Simulation summary

Task: estimate the SevenNet-l3i5 (machine-learned potential) result for MgRuO4 (space group No. 141).
Answer: formation energy -1.30 eV per atom

Q: What does DFT (PBEsol) give for NbNiSi3 (space group Cmmm) (remark: without LO-TO splitting)?
A: The highest zone-center phonon is 540 cm⁻¹.